Computed values

rhombohedral Si5CGe4(11-20) surface [R3m, rhombohedral], 3.8 Å thick / PBEsol / avg. NN distance rNN: 2.194 angstrom / distance between the top and bottom atomic planes of the slab: 2.749 angstrom / shortest interatomic contact: 1.829 angstrom
anatase-type zirconium dioxide(110) surface, 5.6 Å thick / PBE / electron affinity: 2.47 eV [experimental value: ZrO2 (phase not stated): electron affinity = 2.5 eV]